VSb6O12 (space group R-3, rhombohedral) / r2SCAN / modulus of elasticity in shear: 13 GPa / Young's modulus (Y): 33 GPa
CoCrO4 (space group Cmcm) / r2SCAN+U / formation energy per atom: -1.59 eV per atom
stannite Cu2CdSiTe4 (space group I-42m), temperature: 300, mass of: Cd, mass: 200.6 / Boltzmann equation in r2SCAN+rVV10, with Cd's mass set to 200.6 / average lattice thermal conductivity at 300 K (BTE, r2SCAN) with the atomic mass of one element changed: 4.04 W m-1 K-1 / lattice thermal conductivity along the most conductive direction at 300 K (BTE, r2SCAN, atomic mass of one element changed): 4.35 W m-1 K-1 / lattice thermal conductivity along the least conductive direction at 300 K (BTE, r2SCAN, one element's atomic mass modified): 3.42 W m-1 K-1 / r2SCAN-BTE phonon thermal conductivity anisotropy factor (highest/lowest direction) at 300 K after changing the atomic mass of one element: 1.27 / isotopically pure average lattice thermal conductivity at 300 K (r2SCAN, BTE, one element's mass changed): 4.10 W m-1 K-1 / mean phonon Γ/ω at 300 K (r2SCAN BTE, atomic mass of one species altered): 1.69 %
TlSbO3 (space group R-3) / rev-vdW-DF2 / magnetic moment: 0.00 μB per atom